Task: estimate the r2SCAN+rVV10 result for the Nb(110)–HfO2(101) (tetragonal zirconia structure) interface.
Answer: separation between the metal and substrate slabs 1.38 Å

Task: estimate the HSE06 + SOC result for the interface of Mg0.3125Zn0.6875O with ZnO, coherently strained to (0001)-oriented ZnO (remark: this method failed a lab check: barrier for holes).
Answer: valence-band edge of the first layer above that of the second layer -0.242 eV

Q: What does r2SCAN+rVV10 with HSE06 band edges give for the Tc(10-10)/BiPO4(0001) interface (remark: this method failed a lab check: a barrier's change between two metals on one substrate)?
A: The Schottky barrier Φ_n is 1.64 eV and the Schottky barrier Φ_p is 3.45 eV.

Task: estimate the r2SCAN+rVV10 with HSE06 band edges result for BeS(100) on a Zn3P2(001) substrate.
Answer: valence-band edge of the film above that of the substrate -2.40 eV and conduction-band edge of the film above that of the substrate 0.506 eV

Q: What does r2SCAN+rVV10 give for the Sr2B2O5(001)/AlP(110) interface?
A: The W_sep is 1.66 J m-2, the shortest interatomic distance across the interface is 1.87 Å and the interface dipole potential is -3.90 eV.

Q: What does r2SCAN+rVV10 give for the Ru(0001)–GeO2(101) (rutile structure) interface?
A: The separation between the metal and substrate slabs is 1.50 Å.

Q: What does r2SCAN+rVV10 with HSE06 band edges give for Pmc21 InGaN2(100) [wurtzite (11-20)] on R-3m NaHoS2(10-14) (remark: 4f levels left out)?
A: The valence-band edge of the film above that of the substrate is 0.615 eV and the conduction-band edge of the film above that of the substrate is -0.901 eV.

Task: estimate the r2SCAN+rVV10 with HSE06 band edges result for InGaSb2(100) [zincblende (110)] on a ScAlN2(100) [wurtzite (11-20)] substrate.
Answer: valence-band edge of the film above that of the substrate 1.87 eV and conduction-band edge of the film above that of the substrate -2.22 eV

Task: estimate the r2SCAN+rVV10 with HSE06 band edges result for LiF(100) on a KBr(100) substrate.
Answer: valence-band edge of the film above that of the substrate -2.75 eV and conduction-band edge of the film above that of the substrate 3.58 eV

Task: estimate the r2SCAN+rVV10 with HSE06 band edges result for RbO(001) on a CaZrO3(001) substrate.
Answer: valence-band edge of the film above that of the substrate 4.42 eV and conduction-band edge of the film above that of the substrate 2.28 eV

Q: What does r2SCAN+rVV10 give for the PdTe(10-10)/Ag(110) interface?
A: The W_sep is 1.58 J m-2, the shortest interatomic distance across the interface is 2.86 Å and the work function difference (film minus the substrate) is 0.743 eV.

Q: What does r2SCAN+rVV10 give for the HfB12(111)/BeO(10-10) interface (remark: this method failed a lab check: work of separation)?
A: The W_sep is 1.59 J m-2.

Task: estimate the r2SCAN+rVV10 with HSE06 band edges result for the ScPd3(110)/AlInP2(100) [zincblende (110)] interface, lattice match 4 (remark: this method failed a lab check: a barrier's change between two metals on one substrate).
Answer: Schottky barrier Φ_n 1.23 eV and Schottky barrier Φ_p 0.957 eV

Task: estimate the r2SCAN+rVV10 result for the TbAsO4(110)/ZnO(10-10) interface.
Answer: W_sep 0.983 J m-2, shortest interatomic distance across the interface 2.01 Å and interface dipole potential 0.580 eV

Task: estimate the r2SCAN+rVV10 with HSE06 band edges result for BP(110) on a ZnSnO3(11-20) substrate.
Answer: valence-band edge of the film above that of the substrate 2.73 eV and conduction-band edge of the film above that of the substrate 1.54 eV

Task: estimate the r2SCAN+rVV10 result for Fm-3m Pt(111) on Fddd InOF(011).
Answer: shortest interatomic distance across the interface 2.11 Å and interface dipole potential 0.333 eV